DFT results

* BaSr (space group Cmmm), (010) surface, 16.8 Å film: DFT (PBEsol) E_surf 0.39 J m-2